According to r2SCAN, CaScSn6 (space group P4/mmm) has an atomic volume of 25.4 Å³/atom.